Calculated properties

Within rev-vdW-DF2//r2SCAN+rVV10, the reaction H(surface) + HI(g) → I(surface) + H2(g) on Si0.5Ge0.5(100)-(2×1), with one H on each dimer atom, after replacing 3.3 H per nm² by I (1.23 nm² cell) (remark: r2SCAN+rVV10 missed its lab check on metals; one random arrangement of the alloy) is found to have a mean energy of reaction for building up this coverage from zero of -1.01 eV and a mean energy of reaction for raising the coverage from 1.6 per nm² to this value of -1.00 eV. Within RPBE//r2SCAN+rVV10, the reaction HBr(g) → Br(surface) + 1/2 H2(g) on initially bare NiAl(110), after adsorbing 4.3 Br per nm² (0.92 nm² cell) (remark: r2SCAN+rVV10 missed its lab check) is found to have a mean energy of reaction for building up this coverage from zero of -0.76 eV. The reaction F(g) → F(surface) on F adsorbed on clean Si(100)-p(2×2) with tilted dimers, 10.2 atoms/nm² (1.18 nm² cell) was studied in r2SCAN+rVV10 (remark: this method missed its lab check on metals; a rebuilt layer, which a real surface needn't reach), where its mean energy of reaction for building up this coverage from zero equals -5.54 eV. The reaction OH(surface) + 1/2 Br2(g) → Br(surface) + 1/2 O2(g) + 1/2 H2(g) on hydroxylated β-Ga₂O₃(010) (terminal OH: 5.8 nm⁻², bridging OH: 5.8 nm⁻²) after 11.6 OH → Br substitutions per nm² (1.37 nm² cell) was studied in r2SCAN+rVV10 (remark: not checked against measurements; a rebuilt layer, which a real surface needn't reach), where its mean energy of reaction for building up this coverage from zero equals 1.91 eV. Within rev-vdW-DF2//r2SCAN+rVV10, the reaction F(g) → F(surface) on initially bare CoSi2(111), ending in a Si-Co-Si trilayer, after adsorbing 16.4 F per nm² (1.10 nm² cell) (remark: not checked against measurements; a rebuilt layer, which a real surface needn't reach; r2SCAN+rVV10's magnetism here may be an artefact) is found to have a mean energy of reaction for building up this coverage from zero of -5.10 eV. Within RPBE//r2SCAN+rVV10, the reaction OH(surface) + HBr(g) → Br(surface) + H2O(g) on amorphous HfO₂ after Br-for-OH substitution at 0.8 nm⁻², from an initial OH coverage of 6.7 nm⁻² (1.20 nm² cell) (remark: not checked against measurements; one patch of a glass that a learned potential made) is found to have a mean energy of reaction for building up this coverage from zero of -0.66 eV. Within r2SCAN+rVV10, the reaction F(g) → F(surface) on Mo(110) surface carrying 4.8 adsorbed fluorine atoms per nm², with no termination before adsorption (0.84 nm² cell) (remark: this method missed its lab check) is found to have a mean energy of reaction for building up this coverage from zero of -5.22 eV. The reaction O(surface) + 2 HCl(g) → 2 Cl(surface) + H2O(g) on clean (101) surface of anatase TiO₂ with 7.8 O nm⁻² exchanged for Cl at a ratio of 2 Cl per O (1.16 nm² cell) was studied in HSE06//r2SCAN+rVV10 (remark: not checked against measurements; a rebuilt layer, which a real surface needn't reach), where its mean energy of reaction for building up this coverage from zero equals -0.29 eV and its mean energy of reaction for raising the coverage from 5.2 per nm² to this value equals -0.16 eV. The reaction HF(g) → HF(surface, split or whole) on initially bare β-Si3N4(10-10), after adsorbing 4.5 HF per nm² (1.32 nm² cell) was studied in rev-vdW-DF2//r2SCAN+rVV10 (remark: not checked against measurements; a rebuilt layer, which a real surface needn't reach), where its mean energy of reaction for building up this coverage from zero equals -4.36 eV and its mean energy of reaction for raising the coverage from 3.0 per nm² to this value equals -4.09 eV. Within RPBE//r2SCAN+rVV10, the reaction 1/2 Br2(g) → Br(surface) on initially bare Ir(111), after adsorbing 7.9 Br per nm² (0.76 nm² cell) (remark: r2SCAN+rVV10 missed its lab check) is found to have a mean energy of reaction for building up this coverage from zero of -0.87 eV and a mean energy of reaction for raising the coverage from 5.2 per nm² to this value of -0.36 eV. Within RPBE//r2SCAN+rVV10, the reaction O(surface) + F2(g) → 2 F(surface) + 1/2 O2(g) on fluorinated wurtzite ZnO(0001) surface with an initial bridging F coverage of 5.6 nm⁻² and 2.8 O atoms per nm² each replaced by 2 F atoms (1.08 nm² cell) (remark: not checked against measurements; a rebuilt layer, which a real surface needn't reach; the polar slab has an unscreened field) is found to have a mean energy of reaction for building up this coverage from zero of -4.33 eV. The reaction HCl(g) → Cl(surface) + 1/2 H2(g) on initially bare Cu(111), after adsorbing 13.7 Cl per nm² (0.66 nm² cell) was studied in RPBE//r2SCAN+rVV10 (remark: r2SCAN+rVV10 missed its lab check; a rebuilt layer, which a real surface needn't reach), where its mean energy of reaction for building up this coverage from zero equals -0.12 eV. Within rev-vdW-DF2//r2SCAN+rVV10, the reaction 1/2 H2(g) → H(surface) on Pt(111) surface carrying 7.5 adsorbed hydrogen atoms per nm², with no termination before adsorption (0.80 nm² cell) (remark: r2SCAN+rVV10 missed its lab check; r2SCAN+rVV10's magnetism here may be an artefact) is found to have a mean energy of reaction for building up this coverage from zero of -0.44 eV and a mean energy of reaction for raising the coverage from 5.0 per nm² to this value of -0.40 eV. Within rev-vdW-DF2//r2SCAN+rVV10, the reaction HCl(g) → HCl(surface, split or whole) on restructured a-Al₂O₃ with OH groups after adsorption of 5.4 HCl molecules per nm² (1.11 nm² cell) (remark: not checked against measurements; a rebuilt layer, which a real surface needn't reach; one patch of a glass that a learned potential made) is found to have a mean energy of reaction for building up this coverage from zero of -0.92 eV and a mean energy of reaction for raising the coverage from 3.6 per nm² to this value of -0.63 eV. The reaction OH(surface) + 1/2 Br2(g) → Br(surface) + 1/2 O2(g) + 1/2 H2(g) on hydroxylated h-La₂O₃(0001) (rearranged, surface OH) after OH → Br substitution at 2.5 nm⁻² (1.20 nm² cell) was studied in r2SCAN+rVV10 (remark: not checked against measurements; a rebuilt layer, which a real surface needn't reach), where its mean energy of reaction for building up this coverage from zero equals 0.70 eV. The reaction HBr(g) → HBr(surface, split or whole) on initially clean MgO(100) with 0.7 adsorbed HBr molecules per nm² (1.41 nm² cell) was studied in r2SCAN+rVV10 (remark: not checked against measurements), where its mean energy of reaction for building up this coverage from zero equals -1.50 eV. Within RPBE//r2SCAN+rVV10, the reaction I(g) → I(surface) on Al(110) surface carrying 6.7 adsorbed iodine atoms per nm², with no termination before adsorption (0.90 nm² cell) (remark: r2SCAN+rVV10 missed its lab check) is found to have a mean energy of reaction for building up this coverage from zero of -2.04 eV. The reaction HCl(g) → Cl(surface) + 1/2 H2(g) on AlN(101̄0) surface carrying 6.5 adsorbed chlorine atoms per nm², with no adsorbates beforehand (0.93 nm² cell) was studied in RPBE//r2SCAN+rVV10 (remark: not checked against measurements; a rebuilt layer, which a real surface needn't reach), where its mean energy of reaction for building up this coverage from zero equals -0.98 eV. Within RPBE//r2SCAN+rVV10, the reaction O(surface) + H2S(g) → S(surface) + H2O(g) on clean monoclinic ZrO₂(1̄11) surface after O-to-S exchange at 1.5 sites per nm² (1.33 nm² cell) (remark: not checked against measurements) is found to have a mean energy of reaction for building up this coverage from zero of -0.22 eV and a mean energy of reaction for raising the coverage from 0.8 per nm² to this value of -0.16 eV. Within r2SCAN+rVV10, the reaction HF(g) → F(surface) + 1/2 H2(g) on InP(110) surface carrying 8.2 adsorbed fluorine atoms per nm², with no adsorbates beforehand (1.47 nm² cell) (remark: this method missed its lab check on metals; a rebuilt layer, which a real surface needn't reach) is found to have a mean energy of reaction for building up this coverage from zero of -0.70 eV. Within (RPA+rSE)@PBEsol//r2SCAN+rVV10, the reaction OH(surface) + HCl(g) → Cl(surface) + H2O(g) on hydroxylated bixbyite Y2O3(111), with 3.1 bridging OH per nm², after replacing 3.1 OH per nm² by Cl (1.94 nm² cell) (remark: not checked against measurements; rSE may overbind here) is found to have a mean energy of reaction for building up this coverage from zero of -0.64 eV. Within RPBE//r2SCAN+rVV10, the reaction Br(g) → Br(surface) on Ru(0001) surface carrying 1.3 adsorbed bromine atoms per nm², with no termination before adsorption (0.76 nm² cell) (remark: r2SCAN+rVV10 missed its lab check) is found to have a mean energy of reaction for building up this coverage from zero of -3.05 eV. The reaction S(g) → S(surface) on Ni(100) surface carrying 4.2 adsorbed sulfur atoms per nm², with no termination before adsorption (0.96 nm² cell) was studied in rev-vdW-DF2//r2SCAN+rVV10 (remark: r2SCAN+rVV10 missed its lab check; its electronic state is in doubt), where its mean energy of reaction for building up this coverage from zero equals -6.01 eV.